## PtF5 adsorbed on Pt(111)
detailed balance with unit sticking on RPBE//rev-vdW-DF2 results
remark: the same calculation in rev-vdW-DF2 missed its lab check on binding energies
log₁₀ of the desorption rate coefficient in s⁻¹ at 200 °C: -5.0
log₁₀ of the desorption rate coefficient in s⁻¹ at 300 °C: -1.1
log₁₀ of the desorption rate coefficient in s⁻¹ at 400 °C: 1.7

## a Ge dangling bond (backed by three Ge) near the interface of GeO2 on Ge(001) (model 2), 2.3 Å into the Ge from interface 1, total charge 0, reaction: Ge• + H2 → Ge-H + H
HISS results
remark: one path at one site in one model; the released atom ends up bonded, not free; not checked against measurements
E<sub>a</sub> (forward): 1.22 eV

## bare rutile SnO2(110), ordered monolayer of the thiol C8H18S (R-SH → RS* + H*, R = octyl, H* on a surface anion), 3.11 molecules per nm², 2 per cell
r²SCAN+rVV10 on rev-vdW-DF2 geometries results
remark: this kind of calculation missed its lab check; sensitive to the slab's thickness; such changes were mostly too negative
work function change upon coating (vacuum level shift, no band bending): -1.39 eV

## amorphous Ga-Zn-O with Ga:Zn = 5:1, Ga atom (neighbours O at 1.88, 1.88, 2.03 and 2.06 Å; nearest metal Ga at 2.85 Å; 2.18 Å from the defect) with the most spin in its sphere at an O vacancy holding two H (charge +1; as one H on metal and a hydroxyl; the missing O was bonded to 3 Ga; nearest metals Ga at 1.8 Å, Ga at 1.9 Å, Ga at 2.3 Å, Zn at 2.8 Å and Ga at 3.0 Å)
DFT (r2SCAN) results
remark: a learned potential made the glass; this form is never the stable one in HSE06
s-like net spin within the atom's PAW radius: 0.146 electrons
p-orbital spin population in the atom's PAW sphere: 0.107 electrons
d spin density integrated over the atom's PAW sphere: 0.006 electrons

## dissociation of adsorbed HCHO into adsorbed CH<sub>2</sub> and O on Mo/Si-terminated tetragonal MoSi<sub>2</sub>(110)
harmonic transition-state theory on rev-vdW-DF2 results
remark: this method missed its lab check on barriers
base-10 logarithm of the forward reaction rate constant in s⁻¹ at 200 °C: 5.3
base-10 logarithm of the forward reaction rate constant in s⁻¹ at 300 °C: 6.8
base-10 logarithm of the forward reaction rate constant in s⁻¹ at 400 °C: 7.8
log10 of the backward rate constant in site⁻¹ s⁻¹ at 300 °C and unit coverages: -1.6
log10 γ at 300 °C, γ = reaction probability per gas-surface collision: 0.0

## two-atom system of uncharged As and Mo in free space, zero of energy at infinitely separated atoms, lowest electronic state obtained
scalar-relativistic Hartree-Fock results
remark: not checked against measurements
V(r = 1.3 Å): 48.68 eV
V(r = 1.4 Å): 32.25 eV
V(r = 1.5 Å): 21.09 eV
V(r = 1.6 Å): 13.75 eV
V(r = 1.8 Å): 5.696 eV
V(r = 2 Å): 2.065 eV

## zinc-blende boron arsenide, substitutional Ni on the B site (Ni<sub>B</sub>)
DFT (r2SCAN) results
number of unpaired electrons (q = +1): 0.0
number of unpaired electrons (q = 0): 1
number of unpaired electrons (q = -2): 1
Ni site-projected magnetic moment inside the PAW augmentation sphere, defect charge 0: 0.52 μB
Ni site-projected magnetic moment inside the PAW augmentation sphere, defect charge -2: 0.49 μB

## a-HfO<sub>2</sub> with OH coverage of 6.7 nm⁻², Al atom (bonded to 3 C, and to O of the surface) of intact adsorbed AlMe3, surface coverage 0.84 nm⁻²
r²SCAN+rVV10 results
remark: one small patch, and a learned potential made the glass; a bond of the surface opens
length of the shortest aluminum–carbon bond: 1.96 Å
Al-C bond length (max): 2.07 Å
Al–O bond length to the surface: 1.81 Å
perpendicular height above the outermost heavy atom of the adsorbate-free substrate: 1.5 Å

## low-density a-InGaZnO<sub>4</sub> model with ρ = 5.53 g·cm⁻³, O atom (bonded to 4 In; to 3 In without the defect; 2.40 Å from the defect) at an O vacancy holding one H (charge +1; as H on metal; the missing O was bonded to 2 In and 1 Zn; nearest metals In at 1.9 Å, In at 2.0 Å, In at 3.2 Å, Zn at 3.4 Å and In at 3.4 Å)
LAK on r²SCAN geometries results
remark: such values missed their lab check; a learned potential made the glass; includes a lasting rearrangement of the glass
nuclear quadrupole coupling constant C_Q of ¹⁷O: -2.33 MHz

## gas-phase dissociative ionization e⁻ + SnCp(OH) → SnCp⁺ + OH + 2 e⁻
r²SCAN-D4//ωB97X-D3(BJ) results
remark: not checked against measurements
thermodynamic threshold (T = 0 K): 9.18 eV

## amorphous In-Ga oxide (In:Ga = 3:1), Ga atom (bonded to 4 O; 3.69 Å from the defect) at interstitial H (charge -1; as a hydroxyl; nearest metals Ga at 2.4 Å, Ga at 2.5 Å, In at 2.7 Å, Ga at 2.8 Å and In at 3.0 Å)
LAK on r²SCAN geometries results
remark: such values missed their lab check; a learned potential made the glass; it may ionize in a larger cell; metals trap two of the electrons, and in HSE06 such forms are almost never as stable as charge +1; includes a lasting rearrangement of the glass; the sign means little, as η is near 1
C_Q (e²qQ/h) of ⁷¹Ga: -18.8 MHz

## SiO<sub>2</sub>/Si(001) (model 4), O atom (bonded to 2 Si at 1.60 Å with an angle of 148°; 3.4 Å from the defect's centre; 6.6 Å into the amorphous SiO2 from the interface) at a Si dangling bond (backed by three O) (charge 0; spin moment 1 μB; 3.3 Å into the amorphous SiO2 from the interface) in a stack
PBEsol ΔSCF on HSE06 geometries results
remark: atoms' shifts narrowly missed their lab check; one small model of the interface; the mean of any spin-split line
oxygen 1s binding energy minus its average over the interior of the amorphous SiO<sub>2</sub> lacking the defect: -0.10 eV